Sr₂Pd₂Sb (C2/c) by r²SCAN+rVV10 → occupied Pd d-band width (central 80% of states) 2.25 eV
Ca5Pd3Sb2 (R-3m) by r²SCAN+rVV10 → occupied Pd d-band width (central 80% of states) 1.51 eV